First-principles data

r2SCAN run on low-density non-crystalline InGaZnO4 (mass density 5.53 g/cm³), Ga atom (bonded to 4 O; 3.56 Å from the defect) at interstitial H (charge -1; as H on metal; nearest metals Zn at 1.6 Å, Zn at 1.7 Å, Zn at 2.9 Å, Zn at 3.1 Å and In at 3.3 Å) (remark: such values missed their lab check; a learned potential made the glass; usually not the lowest form at this charge) finished: C_Q (e²qQ/h) of ⁷¹Ga = 18.9 MHz, quadrupolar asymmetry = 0.63